Compound	System	Functional	Hirshfeld charge on the V atom [e]	Hirshfeld charge on the methoxo ligand [e]	Hirshfeld spin population on the V atom	Hirshfeld spin population on the methoxo ligand
gaseous V(OMe)⁻	quartet, anion of: methoxovanadium	ωB97X-D3(BJ)	-0.58	-0.41	2.97	0.03